Calculated properties

## amorphous Y0.7Ta0.3O1.54N0.17/GaN heterojunction
DFT-r2SCAN results
remark: a learned potential made the glass
gate dielectric density: 6.083 g/cm3
optical dielectric constant of the insulator: 4.112

## amorphous Er0.7Al0.3O0.91N0.39 on monolayer WSe2
DFT-r2SCAN results
remark: a learned potential made the glass; this method failed its lab check
gate dielectric density: 7.489 g/cm3
optical dielectric constant of the insulator: 4.172

## amorphous Hf0.6Sm0.4O1.8 on GaN
DFT-r2SCAN results
remark: a learned potential made the glass
gate dielectric density: 8.362 g/cm3
optical dielectric constant of the insulator: 4.067

## amorphous Hf0.9Sc0.1O1.95 on 4H-SiC
DFT-r2SCAN results
remark: a learned potential made the glass
gate dielectric density: 8.464 g/cm3
optical dielectric constant of the insulator: 4.087

## amorphous Ca2Y2O5/4H-SiC heterojunction
DFT-r2SCAN results
remark: a learned potential made the glass
gate dielectric density: 3.921 g/cm3
optical dielectric constant of the insulator: 3.492

## amorphous Y0.9Hf0.1O1.55/InAs heterojunction
DFT-r2SCAN results
remark: a learned potential made the glass; this method failed its lab check
gate dielectric density: 5.398 g/cm3
optical dielectric constant of the insulator: 3.821

## amorphous SnO2/1L-MoS2 heterojunction
DFT-r2SCAN results
remark: a learned potential made the glass; this method failed its lab check
gate dielectric density: 6.070 g/cm3
optical dielectric constant of the insulator: 4.115

## amorphous Pr0.7Ga0.3O1.5/Ge heterojunction
DFT-r2SCAN results
remark: a learned potential made the glass; this method failed its lab check
gate dielectric density: 5.974 g/cm3
optical dielectric constant of the insulator: 3.870

## amorphous Mg0.9Nb0.1O1.15 on 4H-SiC
DFT-r2SCAN results
remark: a learned potential made the glass
gate dielectric density: 3.254 g/cm3
optical dielectric constant of the insulator: 3.134

## amorphous Sc0.5Tb0.5O1.09N0.27/InP heterojunction
DFT-r2SCAN results
remark: a learned potential made the glass; this method failed its lab check
gate dielectric density: 6.039 g/cm3
optical dielectric constant of the insulator: 4.570

## amorphous Dy0.7Ge0.3O1.65/4H-SiC heterojunction
DFT-r2SCAN results
remark: a learned potential made the glass
gate dielectric density: 6.979 g/cm3
optical dielectric constant of the insulator: 3.484

## amorphous YN0.39O0.91/InP heterojunction
DFT-r2SCAN results
remark: a learned potential made the glass; this method failed its lab check
gate dielectric density: 4.781 g/cm3
optical dielectric constant of the insulator: 4.551

## amorphous Si0.3Ge0.7O2/1L-WSe2 heterojunction
DFT-r2SCAN results
remark: a learned potential made the glass; this method failed its lab check
gate dielectric density: 3.104 g/cm3
optical dielectric constant of the insulator: 2.358

## amorphous TaYO4/GaN heterojunction
DFT-r2SCAN results
remark: a learned potential made the glass
gate dielectric density: 6.546 g/cm3
optical dielectric constant of the insulator: 3.909

## amorphous Ga0.7In0.3O1.09N0.27 on GaN
DFT-r2SCAN results
remark: a learned potential made the glass
gate dielectric density: 5.682 g/cm3
optical dielectric constant of the insulator: 4.418

## amorphous B0.6Hf0.4O1.7/GaN heterojunction
DFT-r2SCAN results
remark: a learned potential made the glass
gate dielectric density: 4.866 g/cm3
optical dielectric constant of the insulator: 2.815